DFT results

At the TASK level, a V_O–2H complex near the o-Hf0.5Zr0.5O2(100)/a-SiO2 interface (3.0 Å into the orthorhombic Hf0.5Zr0.5O2 from interface 1) (remark: one site in one model; the passivant doesn't stay bonded at the defect; a nearby site is lower; a lower state of another sort isn't counted; its depth differs with its charge; the same calculation in HSE06 missed its lab check) shows a transition level above valence band of orthorhombic Hf0.5Zr0.5O2 (+4/+2) of 2.16 eV.

According to r²SCAN, a V_O–2F complex near the o-Hf0.5Zr0.5O2(100)/a-Al2O3 interface (0.0 Å into the amorphous Al2O3 from interface 1) (remark: one site in one model; a metastable level in HSE06; the glass itself may hold the carrier; includes a wider rearrangement of the stack; involves a charge at which the stack's own anions bond to each other; the same calculation in HSE06 missed its lab check) has a transition level above valence band of orthorhombic Hf0.5Zr0.5O2 (+2/+1) of 0.71 eV.